Simulation summary

Calculations on RbKOsO2F4 (space group Cm) with PBEsol yield a ΔH$_{mix}$ relative to K$_2$OsO$_2$F$_4$ (C2/m) and Rb$_2$OsO$_2$F$_4$ (C2/m) of 3.298 meV per atom.